DFT results

## Hg2TeI3 (P2_1/c)
r²SCAN+D4 results
net moment: 0.0 μB/atom

## Fe5Co6Ge (iron cobalt germanide) (Immm), (001)-oriented surface
r2SCAN results
adsorption energy of O by r2SCAN: -0.853 eV